Calculations on interstitial rhodium (Rh_i) in baddeleyite-type hafnium(IV) oxide (spin magnetic moments of 1 and 0 μB in charge states 0 and -1, respectively) with HSE (remark: one charge is never the lowest (negative U); such values missed their lab check) yield an E_rel (q = 0, from the q = -1 geometry) of 1.20 eV and an E_rel (q = -1, from the q = 0 geometry) of 1.89 eV.
With DD-r2SCAN, we obtain for a nitrogen-on-silicon antisite defect (NSi) in beta-trisilicon tetranitride (spin magnetic moments of 1 and 0 μB in charge states -4 and -5, respectively) (remark: one charge is never the lowest (negative U); the same atoms are lower as another defect; an unsure charge correction; such values missed their lab check) an E_rel (q = -4, from the q = -5 geometry) of 1.61 eV, a Huang–Rhys factor S for relaxation in charge state -4 from the geometry of charge state -5 of 36, an effective phonon energy ħΩ in charge state -4, along the -4/-5 configuration coordinate of 41 meV, an E_rel (q = -5, from the q = -4 geometry) of 1.39 eV, a Huang–Rhys factor S for relaxation in charge state -5 from the geometry of charge state -4 of 29 and an effective phonon energy ħΩ in charge state -5, along the -4/-5 configuration coordinate of 44 meV.
Calculations on a rhenium-on-zirconium substitution (ReZr) in monoclinic zirconium(IV) oxide (P21/c) (spin magnetic moments of 1 and 0 μB in charge states -4 and -5, respectively) with r²SCAN (remark: one charge is never the lowest (negative U); such values missed their lab check) yield an E_rel (q = -4, from the q = -5 geometry) of 0.67 eV, a Huang–Rhys factor S for relaxation in charge state -4 from the geometry of charge state -5 of 15, an effective phonon energy ħΩ in charge state -4, along the -4/-5 configuration coordinate of 33 meV, an E_rel (q = -5, from the q = -4 geometry) of 0.60 eV, a Huang–Rhys factor S for relaxation in charge state -5 from the geometry of charge state -4 of 14 and an effective phonon energy ħΩ in charge state -5, along the -4/-5 configuration coordinate of 32 meV.
Calculations on a complex of a carbon-site vacancy and a gallium-on-silicon substitution (VC–GaSi) in 4H-carborundum (hk configuration, Si(h) and C(k) sites, total magnetic moment 0 μ_B for q = +1 and 1 μ_B for q = 0) with DD-r2SCAN (remark: such values missed their lab check) yield an E_rel (q = +1, from the q = 0 geometry) of 0.52 eV, a Huang–Rhys factor S for relaxation in charge state +1 from the geometry of charge state 0 of 11, an effective phonon energy ħΩ in charge state +1, along the +1/0 configuration coordinate of 43 meV, an E_rel (q = 0, from the q = +1 geometry) of 0.48 eV, a Huang–Rhys factor S for relaxation in charge state 0 from the geometry of charge state +1 of 10 and an effective phonon energy ħΩ in charge state 0, along the +1/0 configuration coordinate of 41 meV.
Calculations on a substitutional chlorine impurity (ClSi) in diamond cubic elemental silicon (Fd-3m) with DD-RSH-CAM (remark: unreliable, as a larger cell changes the relaxation energy greatly) yield a structural relaxation energy after a defect of charge 0 captures a hole of 0.21 eV and an average vibrational quantum for hole capture by a center of charge 0 of 28 meV.
Calculations on a complex of the vacancy and a substitutional nitrogen impurity (VGe–NGe) in diamond-cubic germanium (Fd-3m) (spin magnetic moments of 1 and 0 μB in charge states -2 and -3, respectively) with HISS (remark: such values missed their lab check) yield an E_rel (q = -2, from the q = -3 geometry) of 0.12 eV, a Huang–Rhys factor S for relaxation in charge state -2 from the geometry of charge state -3 of 10, an effective phonon energy ħΩ in charge state -2, along the -2/-3 configuration coordinate of 12 meV, an E_rel (q = -3, from the q = -2 geometry) of 0.14 eV, a Huang–Rhys factor S for relaxation in charge state -3 from the geometry of charge state -2 of 12 and an effective phonon energy ħΩ in charge state -3, along the -2/-3 configuration coordinate of 12 meV.
Calculations on a complex of an oxygen-site vacancy and an oxygen-site vacancy (VO–VO) in indium gallium zinc oxide (P2/m) (ordered cations, at the O sites with nearest neighbours 2 Ga + 2 Zn (d_avg = 1.99 Å) and 2 Ga + 2 Zn (d_avg = 1.99 Å), spin moment 1 μB in the +1 charge state and 0 μB in the 0 charge state, with the +1 state in a metastable geometry) with DD-r2SCAN (remark: one charge is never the lowest (negative U); such values missed their lab check) yield an E_rel (q = +1, from the q = 0 geometry) of 1.15 eV, a Huang–Rhys factor S for relaxation in charge state +1 from the geometry of charge state 0 of 70, an effective phonon energy ħΩ in charge state +1, along the +1/0 configuration coordinate of 13 meV, an E_rel (q = 0, from the q = +1 geometry) of 1.11 eV, a Huang–Rhys factor S for relaxation in charge state 0 from the geometry of charge state +1 of 62 and an effective phonon energy ħΩ in charge state 0, along the +1/0 configuration coordinate of 15 meV.
Calculations on a germanium-on-nitrogen substitution (GeN) in wurtzite gallium mononitride (net spin moment: 0 μB for charge +5, 1 μB for charge +4, metastable defect configuration for charge +4) with HISS (remark: it has rearranged away from the named sites; the same atoms are lower as another defect; one charge is never the lowest (negative U); an unsure charge correction; such values missed their lab check) yield an E_rel (q = +5, from the q = +4 geometry) of 1.46 eV, a Huang–Rhys factor S for relaxation in charge state +5 from the geometry of charge state +4 of 46, an effective phonon energy ħΩ in charge state +5, along the +5/+4 configuration coordinate of 30 meV, an E_rel (q = +4, from the q = +5 geometry) of 1.57 eV, a Huang–Rhys factor S for relaxation in charge state +4 from the geometry of charge state +5 of 48 and an effective phonon energy ħΩ in charge state +4, along the +5/+4 configuration coordinate of 31 meV.
With DD-r2SCAN, we obtain for an iridium-on-silicon substitution (IrSi) in quartz (silicon(IV) oxide) (P3221) (spin magnetic moments of 1 and 0 μB in charge states +2 and +1, respectively) (remark: such values missed their lab check) an E_rel (q = +2, from the q = +1 geometry) of 1.16 eV, a Huang–Rhys factor S for relaxation in charge state +2 from the geometry of charge state +1 of 42, an effective phonon energy ħΩ in charge state +2, along the +2/+1 configuration coordinate of 21 meV, an E_rel (q = +1, from the q = +2 geometry) of 1.29 eV, a Huang–Rhys factor S for relaxation in charge state +1 from the geometry of charge state +2 of 38 and an effective phonon energy ħΩ in charge state +1, along the +2/+1 configuration coordinate of 27 meV.
Calculations on an osmium-on-aluminum substitution (OsAl) in alpha-aluminum(III) oxide (R-3c) (spin magnetic moments of 3 and 2 μB in charge states +2 and +1, respectively) with DD-r2SCAN (remark: such values missed their lab check) yield an E_rel (q = +2, from the q = +1 geometry) of 1.11 eV, a Huang–Rhys factor S for relaxation in charge state +2 from the geometry of charge state +1 of 13, an effective phonon energy ħΩ in charge state +2, along the +2/+1 configuration coordinate of 80 meV, an E_rel (q = +1, from the q = +2 geometry) of 1.12 eV, a Huang–Rhys factor S for relaxation in charge state +1 from the geometry of charge state +2 of 13 and an effective phonon energy ħΩ in charge state +1, along the +2/+1 configuration coordinate of 80 meV.
Calculations on Hg on Al's site in wurtzite AlN (P63mc) (net spin 1 μB at charge 0 and 0 μB at charge -1) with DD-r2SCAN (remark: such values missed their lab check) yield an E_rel (q = 0, from the q = -1 geometry) of 0.61 eV, a Huang–Rhys factor S for relaxation in charge state 0 from the geometry of charge state -1 of 18, an effective phonon energy ħΩ in charge state 0, along the 0/-1 configuration coordinate of 26 meV, an E_rel (q = -1, from the q = 0 geometry) of 0.66 eV, a Huang–Rhys factor S for relaxation in charge state -1 from the geometry of charge state 0 of 18 and an effective phonon energy ħΩ in charge state -1, along the 0/-1 configuration coordinate of 28 meV.
With HSE, we obtain for a selenium-on-silicon substitution (SeSi) in zinc-blende Si0.5Ge0.5 (F-43m) (ordered alloy, total magnetic moment 1 μB for q = +1 and 0 μB for q = 0) (remark: such values missed their lab check) an E_rel (q = +1, from the q = 0 geometry) of 0.02 eV, a Huang–Rhys factor S for relaxation in charge state +1 from the geometry of charge state 0 of 0.92, an effective phonon energy ħΩ in charge state +1, along the +1/0 configuration coordinate of 27 meV, an E_rel (q = 0, from the q = +1 geometry) of 0.02 eV, a Huang–Rhys factor S for relaxation in charge state 0 from the geometry of charge state +1 of 0.90 and an effective phonon energy ħΩ in charge state 0, along the +1/0 configuration coordinate of 27 meV.